First-principles data

Compound, Symmetry, System, Method, Remark, Result
SiSSe, C2/m, at 4 GPa, HSE06+D3, -, calculated smallest direct gap 3.466 eV
BeCd3STe3, P3m1, -, HSE06, -, formation energy -0.44 eV/atom
ordered Zr1.5Ti1.5Te2, "Amm2, No. 38", -1% strain applied along the [100] axis, HSE06+D3(BJ), -, "energy relative to the unstrained cell 1.719 meV/atom; uniaxial stress, positive in tension -2.438 GPa"
nitrogen, "C2221, No. 20", -, optB88-vdW, -, lowest optical phonon at the zone centre (negative if imaginary) 46.38 cm⁻¹
HgMg6Se3Te4, "R3m, No. 160", -, HSE06, -, calculated band gap 1.57 eV
orthorhombic copper germanate, "Pmma, No. 51", -0.5% strain applied along the [010] axis, r2SCAN+D3(BJ), not the ground state, magnetic moment 0.20 μB/atom
BaZnSnSi2, I-4m2, on the lattice of BaZnAlSi2, rev-vdW-DF2, -, density of states within about 0.2 eV of the Fermi level 0.479 states/eV per atom
HfSn2S4Se2, P-3m1, -, r2SCAN, -, calculated smallest direct gap 1.593 eV
RuW2Ti3, "P4/mmm, No. 123", -, SevenNet-0 (machine-learned potential), -, bulk modulus 216 GPa
RaAs2O6, P-31m, -, r2SCAN, -, calculated smallest direct gap 4.344 eV
CuPt2Ti, "I4/mmm, No. 139", -, SevenNet-0 (machine-learned potential), -, formation energy -0.76 eV/atom
PbBa4O5, "I4, No. 79", -, HSE06, without LO-TO splitting, highest zone-center phonon 411 cm-1
lithium hexafluorophosphate, "Fm-3m, No. 225", -, HSE06, -, calculated smallest direct gap 10.10 eV
Ca2ZnCdSi2, C2/m, -, r2SCAN+D4, -, volume 22.0 Å³/atom
ScY3S4, "Pm-3m, No. 221", -, mBEEF, -, formation energy -2.09 eV/atom
InAgAu4, "C2/m, No. 12", -0.8% strain applied along the [001] axis, HSE06, -, lowest optical phonon at the zone centre (negative if imaginary) 40.87 cm⁻¹